Calculated properties

Within RPBE ΔSCF on r2SCAN+rVV10 geometries, a surface Mo atom (bonded to 10 Mo, and to 2 C and Ru of the adsorbate; 0.1 Å above the adsorbate-free surface's top heavy atom; one of 2 alike) beside intact adsorbed Ru(EtCp)2 on adsorbate-free Mo(110) (adsorbed at an areal density of 0.89/nm²) (remark: its lab check passed, but had no case like this; partly dissociated, with a bond stretched by over 18%) is found to have a Mo 3d5/2 core-level binding energy (CLBE, Fermi-level reference, aligned to one measured peak) of 227.87 eV and a Mo 3d5/2 core-level shift with respect to the substrate line of -0.03 eV.